{"formula": "Ge1 O8 Si3", "sg": "#5", "case": "under uniaxial strain of -1.6% in the [100] direction", "xc": "DFT (PBEsol)", "average electron effective mass [m0]": 0.60}
{"formula": "AlGa2N3", "sg": "P-3m1", "case": "on the lattice of AlSc2N3", "xc": "DFT (PBE)", "average electron effective mass [m0]": 0.23}
{"formula": "C5 Ge1 Si4", "sg": "#156", "xc": "DFT (PBE)", "average electron effective mass [m0]": 0.37}
{"formula": "ZrCl4", "sg": "P2/c", "xc": "PBE+D3(BJ)", "remark": "doubtful", "average electron effective mass [m0]": 3.17}
{"formula": "Hf1 Mg2 O6 Sn1", "sg": "#146", "xc": "DFT (PBE)", "average electron effective mass [m0]": 0.41}
{"formula": "MgZnO2", "sg": "P-4m2", "xc": "WC", "average electron effective mass [m0]": 0.25}
{"formula": "Ag2 As2 Hg1 Mg1 S6", "sg": "#1", "case": "ε = +1.5% along [100], all other strain components zero", "xc": "DFT (PBEsol)", "average electron effective mass [m0]": 0.43}
{"formula": "scandium(III) telluride (Sc₂Te₃)", "case": "nanosheet", "xc": "r2SCAN meta-GGA", "average electron effective mass [m0]": 0.55}
{"formula": "Al7 Ga1 N8", "sg": "#8", "case": "P = 2.5 GPa", "xc": "DFT (PBEsol)", "average electron effective mass [m0]": 0.30}
{"formula": "In1 N2 Sc1", "sg": "#123", "xc": "LDA+SOC", "remark": "doubtful", "average electron effective mass [m0]": 0.12}
{"formula": "Pb1 S1 Se1 Sn1", "sg": "#38", "xc": "DFT-LDA", "remark": "doubtful", "average electron effective mass [m0]": 0.12}
{"formula": "Br6 Cs1 Ge2 Rb1", "sg": "#6", "xc": "DFT (PBEsol)", "average electron effective mass [m0]": 0.57}